Computed values

wurtzite GaN with Sb on 16.7% of the cation sites, stress-free, one quasi-random Ga40Sb8N48 cell, single domain
functional: r2SCAN+rVV10
remark: not checked against measurements; the gap is narrow, which makes responses unsure
e33 piezoelectric coefficient: 0.19 C/m2
e31 piezoelectric coefficient: -0.05 C/m2
e15 piezoelectric coefficient: -0.29 C/m2
piezoelectric modulus e31,f of a laterally clamped film: -0.11 C/m2

wurtzite AlN with Ga on 4.17% of the cation sites and La on 4.17% of the cation sites, stress-free, one quasi-random Al44Ga2La2N48 cell, single domain
functional: HSE06 hybrid DFT
remark: not checked against measurements
e33 piezoelectric coefficient: 1.50 C/m2
e31 piezoelectric coefficient: -0.58 C/m2
e15 piezoelectric coefficient: -0.42 C/m2
piezoelectric modulus e31,f of a laterally clamped film: -1.04 C/m2

ZnO (wurtzite), Mg content 58.3% of cation sites, stress-free, one quasi-random Mg28Zn20O48 cell, single domain
functional: r2SCAN+rVV10
remark: not checked against measurements
e33 piezoelectric coefficient: 1.60 C/m2
e31 piezoelectric coefficient: -0.67 C/m2
e15 piezoelectric coefficient: -0.45 C/m2
piezoelectric modulus e31,f of a laterally clamped film: -1.64 C/m2

wurtzite AlN with Ca on 16.7% of the cation sites and Si on 16.7% of the cation sites, (0001) film at +2% biaxial strain, one quasi-random Al32Ca8Si8N48 cell, single domain
functional: r2SCAN+rVV10
remark: not checked against measurements
e33 piezoelectric coefficient: 1.48 C/m2
e31 piezoelectric coefficient: -0.41 C/m2
e15 piezoelectric coefficient: -0.21 C/m2
piezoelectric modulus e31,f of a laterally clamped film: -0.95 C/m2